compound & symmetry & case & method & remark & result \\
\hline
isolated slab with 6 metal-atom layers built from bulk P21/c ZrO$_2$ in the (-111) orientation & - & unpassivated slab, 1 Sn in place of Zr per 44 Å² in-plane cell, dopants in the innermost layers & r²SCAN+rVV10 & not checked against measurements; the k-mesh can miss a band edge & ionisation energy I (mean of top and bottom faces) 6.85 eV; mean electron affinity of the two faces 3.15 eV; computed band-gap energy (counting any surface states) 3.70 eV \\
elementary step SiH$_3$N(CH$_3$)$_2$* → SiH$_2$N(CH$_3$)$_2$* + H* on NiSi(111) (Ni/Si termination, N(CH$_3$)$_2$ precoverage 3.5 nm⁻²) & - & 1.16 nm² surface supercell & RPBE//rev-vdW-DF2 & an adsorbed state may be short-lived; the barrier may be far too high, as the path may not begin at the reactant's lowest pose; getting through the layer probably has a higher barrier; the reactant is unbound in this method, so this means little & E$_a$ from the adsorbed reactant 1.40 eV \\
ZrSi2 & Cmcm & Ar migration by the interstitial mechanism, at rest Ar takes a site of Si and pushes that atom out & r²SCAN+rVV10 on rescaled r²SCAN geometries & not checked against measurements; the small cell strains the saddle, raising its energy; reaching this path from the most stable site may cost more & diffusion barrier in the (010) plane without zero-point correction 0.85 eV; E$_m$ in the (010) plane (incl. r2SCAN ZPE) 0.83 eV \\
*CH$_3$CH$_2$OH → *CH$_2$CH$_2$OH + *H on Mo(110) predosed with oxygen to 10.7 atoms nm⁻² & - & 1.12 nm² surface supercell & r²SCAN+rVV10//rev-vdW-DF2 & the same calculation in rev-vdW-DF2 missed its lab check on clean surfaces' barriers; the layer rearranges into a lower form than its reference; the layer has a lower arrangement that the search missed; the layer rearranges into a higher form than its reference, and a lower one may exist & reverse activation barrier from the separately adsorbed products 1.14 eV \\
first transition state in the aqueous cleavage of the Si-N bond of Si(NH2)2(OH)-NH2 (a cluster model of silicon nitride) by two HF & - & 3 further explicit waters, etchant at 1 mol/L, its parts already together, associative path; at this point: Si-F forms & B3LYP-D4/C-PCM & - & d(Si–N) for the bond to the leaving group 1.846 Å; modulus of the imaginary frequency ω$_i$ 100 cm-1; Si-F distance (forming bond) 2.560 Å; entering group–reaction centre–leaving group angle 175 deg \\
zircon-type hafnium silicate & - & pair made of a nitrogen-on-oxygen substitution and a phosphorus-on-silicon substitution, charge -1, spin 1/2, about C1 symmetry, nucleus: O with 1 Si at 1.61 Å and 2 Hf at 2.18 to 2.19 Å, 2.19 Å from the atom with the most spin, the lower in isotropic coupling's size of 2 such & r²SCAN on HSE06 geometries & this charge is never the stable one; in a test radical the isotropic part was over 25% off the all-electron value & a$_{iso}$(¹⁷O) 2.57 MHz; anisotropic part b of the ¹⁷O hyperfine interaction (A∥ = a$_{iso}$ + 2b) -1.04 MHz \\
Si on Ga's site with added H near the interface of Al2O3 on GaN(0001) & - & 6.1 Å into the GaN from interface 1, the Ga face, (0001), of GaN against Al2O3 & r²SCAN & one site in one model; the passivant doesn't stay bonded at the defect; not checked against measurements & passivation reaction energy relative to H$_2$ molecules, with the Fermi level at GaN midgap (negative if exothermic) 1.31 eV \\
amorphous Ga-Zn oxide (Ga:Zn = 1:1) & - & O atom (bonded to 2 Ga and 1 Zn at 1.80 to 1.96 Å), defect-free, quenched sample 8 & LAK on r²SCAN geometries & such values missed their lab check; a learned potential made the glass & ¹⁷O quadrupolar coupling constant C_Q 3.40 MHz \\